Calculated properties

HSE03 predicts that CaNi2AgZn2 [P-3m1] has a lowest zone-centre optic mode frequency (negative when imaginary) of 86.72 cm-1.
HSE predicts that scheelite-type BaWO₄ (+2.4% shear, axes [110] and [001]) has a calculated E_g (direct) of 6.463 eV, an E_strain of 0.831 meV/atom and a τ of 0.647 GPa.